MoMnSi (molybdenum manganese silicide) (space group Amm2) by DFT-r2SCAN -> ρ 7.78 g/cm³, signed distance to the hull of all other phases (positive above) 142 meV per atom, cohesive energy 4.73 eV/atom, DOS at EF 0.49 per eV per atom
As1 Ge2 Pd1 Sr1 (space group I4mm) by DFT-r2SCAN -> mean atomic volume 21 Å³ per atom